We ran LDA on CuAu-ordered GaAlAs$_2$ (under 4 GPa pressure) and found that its computed smallest valence-to-conduction band gap at the same k-point is 1.263 eV.

We ran PET-OMAD-S (machine-learned potential) on intermetallic Ir$_2$AgZn$_3$ (Cmmm) and found that its average volume per atom is 13.8 Å³ per atom.